formula & space group & theory & result \\
\hline
AgZn$_2$MnSe$_4$ & I$\bar{4}$2m, #121 & r²SCAN & root-mean-square displacement of selenium along the c axis at 298 K 0.122 angstrom; r.m.s. amplitude of thermal vibration of Se transverse to the c-axis at T = 298 K 0.129 angstrom \\
KTlHgSnTe$_4$ & I222, #23 & r2SCAN+rVV10 & RMS atomic displacement (K, a axis, 298 K) 0.150 angstrom; rms displacement u$_{rms}$ of K along [010] at T = 298 K 0.166 angstrom; root-mean-square displacement of potassium along the c axis at 298 K 0.145 angstrom; RMS atomic displacement (Tl, a axis, 298 K) 0.153 angstrom; rms displacement u$_{rms}$ of Tl along [010] at T = 298 K 0.183 angstrom; root-mean-square displacement of thallium along the c axis at 298 K 0.252 angstrom \\
MnGa$_2$Te$_3$S & P1, #1 & r2SCAN+rVV10 & RMS atomic displacement (Mn, a axis, 298 K) 0.125 angstrom; rms displacement u$_{rms}$ of Mn along [010] at T = 298 K 0.118 angstrom; root-mean-square displacement of manganese along the c axis at 298 K 0.130 angstrom; RMS atomic displacement (Ga, a axis, 298 K) 0.117 angstrom; rms displacement u$_{rms}$ of Ga along [010] at T = 298 K 0.118 angstrom; root-mean-square displacement of gallium along the c axis at 298 K 0.111 angstrom \\
Cu$_2$AuInS$_4$ & I$\bar{4}$2m, #121 & r²SCAN & root-mean-square displacement of copper along the c axis at 298 K 0.138 angstrom; r.m.s. amplitude of thermal vibration of Cu transverse to the c-axis at T = 298 K 0.123 angstrom; root-mean-square displacement of gold along the c axis at 298 K 0.122 angstrom; r.m.s. amplitude of thermal vibration of Au transverse to the c-axis at T = 298 K 0.217 angstrom; root-mean-square displacement of indium along the c axis at 298 K 0.114 angstrom; r.m.s. amplitude of thermal vibration of In transverse to the c-axis at T = 298 K 0.122 angstrom \\
α-sodium metavanadate & - & r²SCAN & RMS atomic displacement (O, a axis, 298 K) 0.130 angstrom; rms displacement u$_{rms}$ of O along [010] at T = 298 K 0.149 angstrom; root-mean-square displacement of oxygen along the c axis at 298 K 0.126 angstrom \\
CrSi2-type niobium digermanide & - & r²SCAN & root-mean-square displacement of niobium along the c axis at 298 K 0.055 angstrom; r.m.s. amplitude of thermal vibration of Nb transverse to the c-axis at T = 298 K 0.056 angstrom; root-mean-square displacement of germanium along the c axis at 298 K 0.063 angstrom; r.m.s. amplitude of thermal vibration of Ge transverse to the c-axis at T = 298 K 0.070 angstrom \\
Ag2BeSiS4 & I-4 & r²SCAN & root-mean-square displacement of silver along the c axis at 298 K 0.165 angstrom; r.m.s. amplitude of thermal vibration of Ag transverse to the c-axis at T = 298 K 0.147 angstrom; root-mean-square displacement of beryllium along the c axis at 298 K 0.107 angstrom; r.m.s. amplitude of thermal vibration of Be transverse to the c-axis at T = 298 K 0.105 angstrom; root-mean-square displacement of silicon along the c axis at 298 K 0.089 angstrom; r.m.s. amplitude of thermal vibration of Si transverse to the c-axis at T = 298 K 0.087 angstrom \\
Mg2MnSe3 & Imm2 & r2SCAN+rVV10 & RMS atomic displacement (Mg, a axis, 298 K) 0.127 angstrom; rms displacement u$_{rms}$ of Mg along [010] at T = 298 K 0.128 angstrom; root-mean-square displacement of magnesium along the c axis at 298 K 0.133 angstrom; RMS atomic displacement (Mn, a axis, 298 K) 0.130 angstrom; rms displacement u$_{rms}$ of Mn along [010] at T = 298 K 0.126 angstrom; root-mean-square displacement of manganese along the c axis at 298 K 0.130 angstrom \\
Cu$_2$FeInS$_4$ & I$\bar{4}$2m, #121 & r²SCAN & root-mean-square displacement of copper along the c axis at 298 K 0.128 angstrom; r.m.s. amplitude of thermal vibration of Cu transverse to the c-axis at T = 298 K 0.121 angstrom; root-mean-square displacement of iron along the c axis at 298 K 0.098 angstrom; r.m.s. amplitude of thermal vibration of Fe transverse to the c-axis at T = 298 K 0.097 angstrom; root-mean-square displacement of indium along the c axis at 298 K 0.107 angstrom; r.m.s. amplitude of thermal vibration of In transverse to the c-axis at T = 298 K 0.104 angstrom \\
Mg3HgSe4 & Pmn21 & r2SCAN+rVV10 & RMS atomic displacement (Mg, a axis, 298 K) 0.130 angstrom; rms displacement u$_{rms}$ of Mg along [010] at T = 298 K 0.130 angstrom; root-mean-square displacement of magnesium along the c axis at 298 K 0.133 angstrom; RMS atomic displacement (Hg, a axis, 298 K) 0.163 angstrom; rms displacement u$_{rms}$ of Hg along [010] at T = 298 K 0.165 angstrom; root-mean-square displacement of mercury along the c axis at 298 K 0.163 angstrom \\
ordered Mg$_{0.5}$Hg$_{0.5}$S & Pmc2$_1$, #26 & r²SCAN & RMS atomic displacement (S, a axis, 298 K) 0.121 angstrom; rms displacement u$_{rms}$ of S along [010] at T = 298 K 0.119 angstrom; root-mean-square displacement of sulfur along the c axis at 298 K 0.120 angstrom \\
Mn$_2$VO$_3$(PO$_4$) & Cm, #8 & r2SCAN+U & RMS atomic displacement (P, a axis, 298 K) 0.078 angstrom; rms displacement u$_{rms}$ of P along [010] at T = 298 K 0.079 angstrom; root-mean-square displacement of phosphorus along the c axis at 298 K 0.073 angstrom; RMS atomic displacement (O, a axis, 298 K) 0.101 angstrom; rms displacement u$_{rms}$ of O along [010] at T = 298 K 0.105 angstrom; root-mean-square displacement of oxygen along the c axis at 298 K 0.100 angstrom \\
SrGa$_2$As$_2$O$_7$ & R32, #155 & r²SCAN & root-mean-square displacement of oxygen along the c axis at 298 K 0.137 angstrom; r.m.s. amplitude of thermal vibration of O transverse to the c-axis at T = 298 K 0.143 angstrom \\
magnesium hexafluoroantimonate (MgSb$_2$F$_{12}$) & C2, #5 & r2SCAN+rVV10 & RMS atomic displacement (F, a axis, 298 K) 0.120 angstrom; rms displacement u$_{rms}$ of F along [010] at T = 298 K 0.122 angstrom; root-mean-square displacement of fluorine along the c axis at 298 K 0.122 angstrom \\
MnPO4·H2O & C2/c & r2SCAN+U & RMS atomic displacement (P, a axis, 298 K) 0.065 angstrom; rms displacement u$_{rms}$ of P along [010] at T = 298 K 0.067 angstrom; root-mean-square displacement of phosphorus along the c axis at 298 K 0.070 angstrom; RMS atomic displacement (O, a axis, 298 K) 0.085 angstrom; rms displacement u$_{rms}$ of O along [010] at T = 298 K 0.095 angstrom; root-mean-square displacement of oxygen along the c axis at 298 K 0.098 angstrom \\
Cu2Al2Te3Se & C2 & r2SCAN+rVV10 & RMS atomic displacement (Cu, a axis, 298 K) 0.126 angstrom; rms displacement u$_{rms}$ of Cu along [010] at T = 298 K 0.128 angstrom; root-mean-square displacement of copper along the c axis at 298 K 0.129 angstrom; RMS atomic displacement (Al, a axis, 298 K) 0.101 angstrom; rms displacement u$_{rms}$ of Al along [010] at T = 298 K 0.105 angstrom; root-mean-square displacement of aluminum along the c axis at 298 K 0.103 angstrom \\
Ag$_2$HgGeSeS$_3$ & Cm, #8 & r²SCAN & RMS atomic displacement (S, a axis, 298 K) 0.144 angstrom; rms displacement u$_{rms}$ of S along [010] at T = 298 K 0.134 angstrom; root-mean-square displacement of sulfur along the c axis at 298 K 0.133 angstrom \\
AgMgPO4 & I-4 & r²SCAN & root-mean-square displacement of oxygen along the c axis at 298 K 0.130 angstrom; r.m.s. amplitude of thermal vibration of O transverse to the c-axis at T = 298 K 0.114 angstrom \\
NiIn$_2$Se$_4$ & P1, #1 & r2SCAN+rVV10 & RMS atomic displacement (Ni, a axis, 298 K) 0.119 angstrom; rms displacement u$_{rms}$ of Ni along [010] at T = 298 K 0.125 angstrom; root-mean-square displacement of nickel along the c axis at 298 K 0.116 angstrom; RMS atomic displacement (In, a axis, 298 K) 0.122 angstrom; rms displacement u$_{rms}$ of In along [010] at T = 298 K 0.121 angstrom; root-mean-square displacement of indium along the c axis at 298 K 0.117 angstrom \\
In$_5$As$_3$Se$_3$ & Pmm2, #25 & r2SCAN+rVV10 & RMS atomic displacement (In, a axis, 298 K) 0.125 angstrom; rms displacement u$_{rms}$ of In along [010] at T = 298 K 0.120 angstrom; root-mean-square displacement of indium along the c axis at 298 K 0.130 angstrom; RMS atomic displacement (As, a axis, 298 K) 0.114 angstrom; rms displacement u$_{rms}$ of As along [010] at T = 298 K 0.113 angstrom; root-mean-square displacement of arsenic along the c axis at 298 K 0.119 angstrom \\
NH$_4$BAsO$_4$F & Cc, #9 & r2SCAN+rVV10 & RMS atomic displacement (N, a axis, 298 K) 0.126 angstrom; rms displacement u$_{rms}$ of N along [010] at T = 298 K 0.121 angstrom; root-mean-square displacement of nitrogen along the c axis at 298 K 0.112 angstrom; RMS atomic displacement (H, a axis, 298 K) 0.193 angstrom; rms displacement u$_{rms}$ of H along [010] at T = 298 K 0.182 angstrom; root-mean-square displacement of hydrogen along the c axis at 298 K 0.182 angstrom \\
Ag$_2$CdSiTeS$_3$ & Cm, #8 & r²SCAN & RMS atomic displacement (S, a axis, 298 K) 0.128 angstrom; rms displacement u$_{rms}$ of S along [010] at T = 298 K 0.125 angstrom; root-mean-square displacement of sulfur along the c axis at 298 K 0.121 angstrom \\
FeOsO$_4$ & I4$_1$md, #109 & r2SCAN+U & root-mean-square displacement of iron along the c axis at 298 K 0.058 angstrom; r.m.s. amplitude of thermal vibration of Fe transverse to the c-axis at T = 298 K 0.069 angstrom; root-mean-square displacement of osmium along the c axis at 298 K 0.046 angstrom; r.m.s. amplitude of thermal vibration of Os transverse to the c-axis at T = 298 K 0.050 angstrom; root-mean-square displacement of oxygen along the c axis at 298 K 0.064 angstrom; r.m.s. amplitude of thermal vibration of O transverse to the c-axis at T = 298 K 0.073 angstrom \\
TlRaIO$_6$ & P312, #149 & r²SCAN & root-mean-square displacement of thallium along the c axis at 298 K 0.126 angstrom; r.m.s. amplitude of thermal vibration of Tl transverse to the c-axis at T = 298 K 0.085 angstrom; root-mean-square displacement of radium along the c axis at 298 K 0.086 angstrom; r.m.s. amplitude of thermal vibration of Ra transverse to the c-axis at T = 298 K 0.111 angstrom; root-mean-square displacement of iodine along the c axis at 298 K 0.102 angstrom; r.m.s. amplitude of thermal vibration of I transverse to the c-axis at T = 298 K 0.079 angstrom \\
ZnGa2Te3S & P1 & r2SCAN+rVV10 & RMS atomic displacement (Zn, a axis, 298 K) 0.119 angstrom; rms displacement u$_{rms}$ of Zn along [010] at T = 298 K 0.116 angstrom; root-mean-square displacement of zinc along the c axis at 298 K 0.121 angstrom; RMS atomic displacement (Ga, a axis, 298 K) 0.109 angstrom; rms displacement u$_{rms}$ of Ga along [010] at T = 298 K 0.111 angstrom; root-mean-square displacement of gallium along the c axis at 298 K 0.104 angstrom \\
ordered CdSnSb$_{1.5}$As$_{0.5}$ & C2, #5 & r2SCAN+rVV10 & RMS atomic displacement (Cd, a axis, 298 K) 0.150 angstrom; rms displacement u$_{rms}$ of Cd along [010] at T = 298 K 0.147 angstrom; root-mean-square displacement of cadmium along the c axis at 298 K 0.148 angstrom; RMS atomic displacement (Sn, a axis, 298 K) 0.114 angstrom; rms displacement u$_{rms}$ of Sn along [010] at T = 298 K 0.119 angstrom; root-mean-square displacement of tin along the c axis at 298 K 0.120 angstrom \\
V3MoO6 & R3 & r2SCAN+U & root-mean-square displacement of vanadium along the c axis at 298 K 0.064 angstrom; r.m.s. amplitude of thermal vibration of V transverse to the c-axis at T = 298 K 0.062 angstrom; root-mean-square displacement of molybdenum along the c axis at 298 K 0.062 angstrom; r.m.s. amplitude of thermal vibration of Mo transverse to the c-axis at T = 298 K 0.059 angstrom; root-mean-square displacement of oxygen along the c axis at 298 K 0.080 angstrom; r.m.s. amplitude of thermal vibration of O transverse to the c-axis at T = 298 K 0.071 angstrom \\
Cu2CdGeTe3Se & Cm & r2SCAN+rVV10 & RMS atomic displacement (Se, a axis, 298 K) 0.106 angstrom; rms displacement u$_{rms}$ of Se along [010] at T = 298 K 0.112 angstrom; root-mean-square displacement of selenium along the c axis at 298 K 0.102 angstrom \\
MgMn3Se4 & Pmn21 & r2SCAN+rVV10 & RMS atomic displacement (Se, a axis, 298 K) 0.125 angstrom; rms displacement u$_{rms}$ of Se along [010] at T = 298 K 0.125 angstrom; root-mean-square displacement of selenium along the c axis at 298 K 0.126 angstrom \\
SrHfGe$_2$O$_7$ & C2, #5 & r²SCAN & RMS atomic displacement (Sr, a axis, 298 K) 0.096 angstrom; rms displacement u$_{rms}$ of Sr along [010] at T = 298 K 0.074 angstrom; root-mean-square displacement of strontium along the c axis at 298 K 0.129 angstrom; RMS atomic displacement (Hf, a axis, 298 K) 0.062 angstrom; rms displacement u$_{rms}$ of Hf along [010] at T = 298 K 0.063 angstrom; root-mean-square displacement of hafnium along the c axis at 298 K 0.063 angstrom \\
MgSO$_4$·H$_2$O & C2/c, #15 & r²SCAN & RMS atomic displacement (Mg, a axis, 298 K) 0.085 angstrom; rms displacement u$_{rms}$ of Mg along [010] at T = 298 K 0.088 angstrom; root-mean-square displacement of magnesium along the c axis at 298 K 0.084 angstrom; RMS atomic displacement (H, a axis, 298 K) 0.160 angstrom; rms displacement u$_{rms}$ of H along [010] at T = 298 K 0.161 angstrom; root-mean-square displacement of hydrogen along the c axis at 298 K 0.162 angstrom \\
KAu(IO$_3$)$_4$ & C2, #5 & r²SCAN & RMS atomic displacement (K, a axis, 298 K) 0.144 angstrom; rms displacement u$_{rms}$ of K along [010] at T = 298 K 0.169 angstrom; root-mean-square displacement of potassium along the c axis at 298 K 0.192 angstrom; RMS atomic displacement (Au, a axis, 298 K) 0.096 angstrom; rms displacement u$_{rms}$ of Au along [010] at T = 298 K 0.103 angstrom; root-mean-square displacement of gold along the c axis at 298 K 0.110 angstrom \\